First-principles data

We ran PBEsol on the band of the antisymmetric Si-H stretch of SiH2 bonded to two Ge (one mode per cell) at the reacting site after the step SiH2(g) → SiH2* (at neighbouring atoms of two dimers in one row (bare Ge and bare Ge)) on clean 2×1-reconstructed Si(001) surface (2.4 nm² surface cell) (remark: not checked against measurements; the product may have lower forms; rough, from few k-points) and found that its IR intensity per cell summed over both in-plane directions is 30 km/mol.

We ran rev-vdW-DF2 on the band of the rock of CH2 bonded to C and Si (mixed with the rock of CH3 bonded to C; rock of CH2 bonded to two C; one mode per cell) at the reacting site after the step O-H* + Si(nPr)Cl3 → O-Si(nPr)Cl2* + HCl on alpha-cristobalite SiO2 (101) surface carrying 4.9 × 10¹⁴ single silanols/cm² (1.6 nm² surface cell) (remark: not checked against measurements; the product may have lower forms) and found that its infrared intensity per cell for polarization perpendicular to the surface is 0.2 km/mol.